First-principles data

Eu3InO (Pm-3m) by WC → net magnetization 4.20 μB/atom
LuNi (Pm-3m), on the lattice of ScNi by PBEsol → net magnetization 0.00 μB/atom
Ba2CrSbO6 (Fm-3m) by r2SCAN+SOC → net magnetization 0.30 μB/atom
Nb6Mo4CoRu (I4/mmm) by PBEsol → net magnetization 0.06 μB/atom